DFT results

Within r²SCAN, Ge2CSi7 in Cm is found to have a volume per atom of 18.2 Å^3/atom.